TiHf2CN2 [No. 156], (11-20) facet, 7.9 Å film by PBEsol (remark: doubtful) => DOS near E_F (about ±0.2 eV) 0.395 states/eV per atom
NbTi2N3 [No. 139], (001) facet, 12.8 Å film by rVV10 => DOS near E_F (about ±0.2 eV) 0.488 states/eV per atom
Si2CGe [No. 156], (11-20) facet, 5.2 Å film by PBE => DOS near E_F (about ±0.2 eV) 0.470 states/eV per atom
NbHfO4 [No. 123] by PBE => DOS near E_F (about ±0.2 eV) 0.781 states/eV per atom
Pd, slab cut parallel to the (10-10) plane, about 9 Å thick, with Co for the outermost Pd by PBEsol => DOS near E_F (about ±0.2 eV) 1.573 states/eV per atom, DOS spin polarization near E_F -76.73 %, highest spin magnetic moment among all atomic sites 2.013 μB
PbSc2 [No. 194] by LDA => DOS near E_F (about ±0.2 eV) 1.654 states/eV per atom
HfMoSi [Pnma], (001) surface, 8.2 Å film by PBE => DOS near E_F (about ±0.2 eV) 0.639 states/eV per atom
PdPtGeSi [No. 11], (010) facet, 7.2 Å film by RPBE => DOS near E_F (about ±0.2 eV) 0.361 states/eV per atom
WTaS4 [No. 8] by PBE+D3(BJ) => DOS near E_F (about ±0.2 eV) 0.410 states/eV per atom
Mg2PtSi, (10-10) film, about 7 Å thick (on the ordered crystal's own axes), with Ag for the outermost Mg by PBEsol => DOS near E_F (about ±0.2 eV) 0.475 states/eV per atom
MnP-type PtGe [Pnma], (100) surface, 11.5 Å film by PBE (remark: doubtful) => DOS near E_F (about ±0.2 eV) 0.314 states/eV per atom
Ga2Li3 [No. 166], (0001) facet, 9.2 Å film by PBEsol => DOS near E_F (about ±0.2 eV) 0.481 states/eV per atom
SnTaSe2S2 [No. 6] by optB88-vdW => DOS near E_F (about ±0.2 eV) 0.387 states/eV per atom
W2VTiN2 [No. 44] by r2SCAN+rVV10 => DOS near E_F (about ±0.2 eV) 0.455 states/eV per atom
FeB, slab cut parallel to the (001) plane, about 7 Å thick by PBEsol => DOS near E_F (about ±0.2 eV) 0.801 states/eV per atom, DOS spin polarization near E_F -62.06 %, highest spin magnetic moment among all atomic sites 1.672 μB
NiCoGeSi [No. 31], (010) facet, 15.8 Å film by PBE => DOS near E_F (about ±0.2 eV) 0.637 states/eV per atom
Hg2La [No. 191], (11-20) facet, 5.0 Å film by LDA => DOS near E_F (about ±0.2 eV) 1.295 states/eV per atom
TiSiGe [No. 22], (110) facet, 4.2 Å film by PBEsol (remark: doubtful) => DOS near E_F (about ±0.2 eV) 0.451 states/eV per atom
Ni2GeSi [No. 11] by PBE => DOS near E_F (about ±0.2 eV) 0.265 states/eV per atom
SnCu3, slab cut parallel to the (0001) plane, about 9 Å thick, with Au for the outermost Sn by PBE (remark: doubtful) => DOS near E_F (about ±0.2 eV) 0.271 states/eV per atom
fluorite-type NiSi2, (111) facet, 12.6 Å film by AM05 => DOS near E_F (about ±0.2 eV) 0.327 states/eV per atom
AgCa [No. 63], (001) facet, 11.7 Å film by WC => DOS near E_F (about ±0.2 eV) 0.686 states/eV per atom
FeB-type TiSi [Pnma], (100) surface, 9.8 Å film by PBE => DOS near E_F (about ±0.2 eV) 0.581 states/eV per atom
Ni2CoSi6 [No. 71], (001) facet, 11.4 Å film by PBE => DOS near E_F (about ±0.2 eV) 0.231 states/eV per atom
TaWN2 [P3m1], (11-20) surface, 6.0 Å film by PBEsol => DOS near E_F (about ±0.2 eV) 0.358 states/eV per atom
MoWGeSi3 [No. 99] by PBE => DOS near E_F (about ±0.2 eV) 0.113 states/eV per atom
rock-salt GdN, (001) facet, 4.9 Å film by PBEsol => DOS near E_F (about ±0.2 eV) 0.028 states/eV per atom, DOS spin polarization near E_F 87.78 %, highest spin magnetic moment among all atomic sites 6.897 μB
NbZrN2 [P-6m2], (11-20) surface, 9.1 Å film by PBEsol => DOS near E_F (about ±0.2 eV) 0.556 states/eV per atom
MnP-type PdSi [Pnma], (010) surface, 3.5 Å film by PBEsol => DOS near E_F (about ±0.2 eV) 0.468 states/eV per atom
AgCo [No. 187], (11-20) facet, 4.1 Å film by PBE => DOS near E_F (about ±0.2 eV) 0.971 states/eV per atom, DOS spin polarization near E_F -64.91 %, highest spin magnetic moment among all atomic sites 1.940 μB
SiSn [No. 40] by WC => DOS near E_F (about ±0.2 eV) 0.091 states/eV per atom
InAgSe2 [No. 129], (100) facet, 3.9 Å film by PBEsol+D3(BJ) => DOS near E_F (about ±0.2 eV) 0.230 states/eV per atom